DFT results

## Pt3TeSe5 (P3m1, trigonal), Ga at the Pt position (site 2 of 3), 1-in-12 replacement
r2SCAN+D3(BJ) results
substitutional energy: -0.45 eV

## NaTl-type LiZn (Fd-3m), Ga substituting for Zn, 1 in 16
PBE results
substitutional energy: -0.33 eV

## ordered MgSn0.25Si0.75N2 (C2, monoclinic), Ge at the Si position (site 2 of 2), 1-in-6 replacement
SCAN results
remark: doubtful: it includes the strain energy of another functional's geometry
substitutional energy: 2.39 eV

## GaAl2 (P-3m1), Ge substituting for Ga, 1 in 9
rSCAN results
remark: doubtful: it includes the strain energy of another functional's geometry
substitutional energy: 0.34 eV

## defect chalcopyrite CdAl2Te4, Sn at the Al position (site 2 of 2), 1-in-10 replacement
PBE results
substitutional energy: 1.24 eV

## tetragonal CsO2, Ba at the Cs position, 1-in-8 replacement
PET-OMat-S (machine-learned potential) results
substitutional energy: -2.50 eV

## TaS2, Cl at the S position in a sheet, 1-in-24 replacement
PBEsol results
remark: doubtful
substitutional energy: -0.48 eV

## NaCaHSiO4 (P21), Mg substituting for Na, 1 in 4
PBEsol results
substitutional energy: 1.85 eV

## SiO2 (P6_322, hexagonal), N at the O position (site 2 of 2), 1-in-24 replacement
SevenNet-l3i5 (machine-learned potential) results
substitutional energy: 5.37 eV

## HfZr2TiO8 (P2), N substituting for O (site 2 of 4), 1 in 32
SevenNet-l3i5 (machine-learned potential) results
substitutional energy: 4.92 eV

## ScZnInO4 (R3m), Si substituting for In, 1 in 4
PET-OMat-S+D3(BJ) (machine-learned potential) results
substitutional energy: -0.54 eV

## 2H-SiC (P63mc), As substituting for C, under +1.5% of biaxial strain in the (0001) plane, 1 in 18
r2SCAN results
remark: doubtful: it includes the strain energy of another functional's geometry
substitutional energy: 4.37 eV

## MgGa2GeN4 (I-4, tetragonal), Si at the Ga position (site 2 of 2), 1-in-10 replacement
vdW-DF-cx results
remark: doubtful: it includes the strain energy of another functional's geometry
substitutional energy: -0.25 eV

## 2H-SnS2, Sb at the Sn position, 1-in-9 doping, with -1.2% equibiaxial strain parallel to (0001)
MACE-MPA-0 (machine-learned potential) results
remark: doubtful: it includes the strain energy of another functional's geometry
substitutional energy: 0.93 eV

## ordered Ta1.5Nb1.5CB2 (P-3m1, trigonal), P at the C position, 1-in-6 replacement
PBEsol results
substitutional energy: 0.64 eV

## ordered In0.25Ga0.75As (Amm2, orthorhombic), Sn at the In position, 1-in-4 replacement
PBEsol results
remark: doubtful: it includes the strain energy of another functional's geometry
substitutional energy: 0.69 eV

## Bi3V3N8 (Pm, monoclinic), Hf at the vanadium position (site 3 of 3), 1-in-6 replacement
r2SCAN results
substitutional energy: -0.45 eV

## Ca4AlBi (P4mm, tetragonal), Na at the Ca position (5-fold site), 1-in-16 replacement
SevenNet-l3i5 (machine-learned potential) results
substitutional energy: 0.59 eV

## AuLaO2 (P63/mmc), Pb substituting for La, 1 in 8
PET-OMat-S+D3(BJ) (machine-learned potential) results
substitutional energy: 6.73 eV

## ordered In0.5Al0.5Sb (R3m, rhombohedral), Hg at the Al position, 1-in-7 replacement
SevenNet-0+D3(BJ) (machine-learned potential) results
substitutional energy: 0.28 eV

## chalcopyrite CuInSe2, Cd at the In position, 1-in-8 replacement
PET-OMat-S (machine-learned potential) results
substitutional energy: 0.13 eV

## NaLuS2 (R-3m, rhombohedral), As at the S position, 1-in-14 replacement
WC results
remark: doubtful: it includes the strain energy of another functional's geometry
substitutional energy: 3.54 eV

## GeSi2N4 (R3m, rhombohedral), O at the N position (site 3 of 4), 1-in-16 replacement
MACE-MPA-0 (machine-learned potential) results
substitutional energy: -1.60 eV

## BaPtP (P2_13, cubic), K at the Ba position, 1-in-8 replacement
PBE results
substitutional energy: 1.32 eV